LaMo2SiGeC [P4mm] by DFT-r2SCAN → volumetric mass density 7.359 g cm⁻³, mean nearest-neighbour distance 2.346 Å, lattice parameter a 4.243 Å, c 5.560 Å, mean bond length between the Mo site and its 2 nearest neighbours 2.124 Å
manganese selenide (MnSe) [P-3m1] by LDA+U → net spin moment 0.00 μB/atom
Hf2N2Se [P63/mmc], +1.6% biaxial strain in the (0001) plane by DFT-r2SCAN → strain component in the direction normal to (0001) -1.109 %
Mn14CrCo [P4/mmm], at 12 GPa by MACE-MPA-0 (machine-learned potential) → mean atomic volume 10.5 Å³ per atom
Al2P4N3As3 [Amm2], lattice parameters set to Al2B4N3As3 values by r²SCAN+D3(BJ) (remark: doubtful: a label or description may not fit the structure that was computed) → mean first-shell distance ⟨R⟩ for the P site 1.896 Å
VPtSSe3 [P3m1] by DFT-PBEsol (remark: doubtful: it includes the strain energy of another functional's geometry) → ΔHf -0.55 eV atom⁻¹
LaOsSbO6 [P312] by PBEsol+SOC → net spin moment 0.19 μB/atom
Cd5Se4Te [I4/mmm] by MACE-MPA-0 (machine-learned potential) → mean atomic volume 24.8 Å³ per atom
dibarium nitride (Ba2N) [R-3m] by r²SCAN+D3(BJ) → ΔHf -0.63 eV atom⁻¹
ScNi4Li [F-43m] by DFT (LDA) → theoretical energy gap 0.00 eV
In2BAl2N5 [I-4m2] by DFT-PBEsol → conduction-band effective mass 0.19 m_0
Ga3Al2P2Sb3 [I-4m2] by DFT-r2SCAN → lattice parameter a 4.155 Å, c 29.37 Å, volumetric mass density 4.523 g cm⁻³, mean nearest-neighbour distance 2.508 Å
BaAgCuBi2 [P4/nmm] by MS0 → mean atomic volume 26.6 Å³ per atom
HfGeO4 [Cmmm], -3.6% biaxial strain in the (100) plane, other dimensions held by DFT-PBEsol → theoretical smallest valence-to-conduction band gap at the same k-point 1.748 eV
SbAl3N2P2 [P3m1] by PET-OMat-S (machine-learned potential) → softest optical mode frequency at q = 0 (negative if unstable) 35.76 cm⁻¹
C7H10O5 [P2_1], at 3 GPa by DD-r²SCANH → theoretical smallest valence-to-conduction band gap at the same k-point 8.735 eV
NaBa2Sr2B3N6 [Fmmm] by DFT-PBEsol → bulk elastic modulus 74 GPa
In2ZrCl6 [R-3] by HLE17 → hole effective mass (harmonic mean over directions) 1.153 m_0
D022 VPt3 [I4/mmm] by DFT-r2SCAN → C12 208.8 GPa, C13 192.4 GPa, C33 376.8 GPa, C44 144.8 GPa, max. atomic spin moment ms 1.331 μ_B, Poisson's ratio (Hill) 0.294; vs measured: VPt3 (phase not stated): ordered moment = 1 μB (for V, 1.7 K, atomically ordered)
Y3Li4Ge4 [Immm], lattice parameters set to Y3Cu4Ge4 values by DFT-r2SCAN → mean nearest-neighbour distance 2.634 Å, mean bond length between the Li site and its 5 nearest neighbours 2.532 Å
Zr3S2Se4 [P3m1] by r²SCAN+D3(BJ) → mean atomic volume 24.6 Å³ per atom
C4H9PO4Se [Pc] by r²SCAN+rVV10 → hole effective mass (harmonic mean over directions) 1.425 m_0
HfPt3 [Pm-3m], on the lattice of CrPt3 by DFT-r2SCAN → mean nearest-neighbour distance 2.755 Å, mean bond length between the Hf site and its 12 nearest neighbours 2.755 Å
CdHfN2 [I4_1/amd] by TM → hole effective mass (harmonic mean over directions) 0.597 m_0